First-principles data

dissociation of adsorbed COOH into adsorbed CO and OH on the Al-terminated NiAl(100) surface
functional: r²SCAN+rVV10//rev-vdW-DF2
remark: the same calculation in rev-vdW-DF2 missed its lab check
activation energy from the adsorbed reactant: 0.62 eV

the reaction CH3OH* → CH3O* + H* on Mo(321) precovered with 2.7 CH2CHCH2 per nm², 1.11 nm² cell
functional: rev-vdW-DF2
remark: this method missed its lab check on clean surfaces' barriers
activation energy from the adsorbed reactant: 0.18 eV
transition-state energy relative to that on the clean surface, both referenced to the gas phase: 0.18 eV

bond scission CH₃OH(a) → CH₃O(a) + H(a) on Ru(101̄5) with an ethylbenzene adlayer of 1.8 molecules/nm², 1.69 nm² cell, PhEt: ethylbenzene
functional: rev-vdW-DF2
remark: this method missed its lab check on clean surfaces' barriers
activation energy from the adsorbed reactant: 0.34 eV
reverse Ea relative to isolated adsorbed products: 1.41 eV

CHNH(ads) → CNH(ads) + H(ads) on RuAl(110) with mixed Al/Ru termination
functional: RPBE//rev-vdW-DF2
activation energy from the adsorbed reactant: 0.66 eV

the reaction CoH(PF3)4* → Co(PF3)4* + H* on Si-terminated CoSi2(111) precovered with 6.1 Si per nm², 1.49 nm² cell
functional: RPBE//rev-vdW-DF2
remark: the barrier may be too low, as DFT didn't follow the whole path; the reactant is unbound in this method, so this means little
activation energy from the adsorbed reactant: 0.55 eV

elementary step CH₃CH₂I* → CH₂CH₂I* + H* on Ir(111) precovered with 1.9 cyclopentadienyl groups per nm², 1.61 nm² cell
functional: optB88-vdW//rev-vdW-DF2
remark: the same calculation in rev-vdW-DF2 missed its lab check on clean surfaces' barriers; the layer has a lower arrangement that the search missed; further bonds break past the saddle
activation energy from the adsorbed reactant: 0.34 eV
reverse Ea relative to isolated adsorbed products: 0.44 eV

reaction Hf(MeCp)2(NH)* → Hf(MeCp)(NH)* + (MeCp)* on Hf/N-terminated HfN(100)
functional: RPBE//rev-vdW-DF2
remark: an adsorbate's ring lies on the surface, and has nearly left its metal; the top lies below the separated reactants or products
activation energy from the adsorbed reactant: -0.08 eV

elementary step O₂* → 2O* on Rh(111) in the presence of 3.0 PF₃* per nm², 1.01 nm² cell
functional: rev-vdW-DF2
remark: this method missed its lab check on clean surfaces' barriers
activation energy from the adsorbed reactant: 0.09 eV
reverse Ea relative to isolated adsorbed products: 2.71 eV
transition-state energy relative to that on the clean surface, both referenced to the gas phase: 0.01 eV

the reaction SiBr* → Br* + Si* on Si-terminated Mo5Si3(110)
functional: RPBE//rev-vdW-DF2
activation energy from the adsorbed reactant: 1.00 eV

the reaction SiH3Cl* → SiH2Cl* + H* on Ni/Si-terminated NiSi(111) precovered with 1.7 CH2CHCH2 per nm², 1.16 nm² cell
functional: rev-vdW-DF2
remark: this method missed its lab check on clean surfaces' barriers; the barrier may be too low, as DFT didn't follow the whole path
activation energy from the adsorbed reactant: 0.01 eV
reverse Ea relative to isolated adsorbed products: 1.12 eV
ETS relative to the gas-phase reactant: -0.50 eV

reaction Al(Me-amd)(C2H5)* → Al(Me-amd)* + C2H5* on Al/Cu-terminated η2-CuAl(001) (axes b < c < a), Me-amd: N,N'-dimethylacetamidinate
functional: RPBE//rev-vdW-DF2
remark: a much lower path may exist
activation energy from the adsorbed reactant: 1.04 eV

reaction Al(CH3CH(CH2)CH3)I2* → AlI2* + CH3CH(CH2)CH3* on Al/Cu-terminated θ-CuAl2(101)
functional: r²SCAN+rVV10//rev-vdW-DF2
remark: the same calculation in rev-vdW-DF2 missed its lab check
activation energy from the adsorbed reactant: 0.75 eV
ETS relative to the gas-phase reactant: -1.43 eV

the reaction Si3H8* → SiH3SiH2* + SiH3* on Si-terminated PtSi(011) (axes b < a < c) precovered with 6.3 Cl per nm², 1.58 nm² cell
functional: RPBE//rev-vdW-DF2
remark: the reactant is unbound in this method, so this means little
activation energy from the adsorbed reactant: 2.82 eV

the reaction Ni(CH2CHCH2)2* → Ni(CH2CHCH2)(CH2CHCH)* + H* on Ni-terminated δ-Ni2Si(100) (axes b < a < c) precovered with 2.9 CH2CHCH2 per nm², 1.05 nm² cell
functional: optB88-vdW//rev-vdW-DF2
remark: the same calculation in rev-vdW-DF2 missed its lab check on clean surfaces' barriers; the layer rearranges into a higher form than its reference, and a lower one may exist
activation energy from the adsorbed reactant: 0.99 eV
ETS relative to the gas-phase reactant: 0.07 eV

elementary step NiCl₂* → NiCl* + Cl* on the Si termination of NiSi₂(111) at 15.6 nm⁻² Ni precoverage, 1.15 nm² cell
functional: r²SCAN+rVV10//rev-vdW-DF2
remark: the same calculation in rev-vdW-DF2 missed its lab check on clean surfaces' barriers
activation energy from the adsorbed reactant: 0.44 eV
reverse Ea relative to isolated adsorbed products: 0.03 eV
ETS relative to the gas-phase reactant: -3.06 eV